DFT results

| compound | case | method | remark | segregation energy from a substitutional site in bulk NiAl (negative if bound) [eV] |
|---|---|---|---|---|
| Si at an Al site of the [-111] Σ7 (321) symmetric tilt grain boundary in NiAl with the CsCl structure | substituting for Al 2.1 Å from the boundary plane, one solute atom per 0.92 nm² | r2SCAN meta-GGA | not checked against measurements | -0.16 |